DFT results

Ag1 Cu1 Sn1 Y2 [Pm, #6] by optB86b-vdW (remark: doubtful: it includes the strain energy of another functional's geometry) -> alloy formation enthalpy from the Cmmm parent compounds Y2Cu2Sn and Y2Ag2Sn 12.56 meV/atom